Computed values

Crystal & Symmetry & Functional & Magnetization M [μB/atom] \\
\hline
Sr$_{4}$Os$_{6}$O$_{19}$ & I23, No. 197 & r²SCAN & 0.00 \\